DFT results

When BaCa6Se8Sr (Imm2) is calculated with PBEsol+D3(BJ) (remark: doubtful: it includes the strain energy of another functional's geometry), the energy of mixing from BaCa3Se4 and SrCa3Se4 in the Imma structure is 4.678 meV/atom.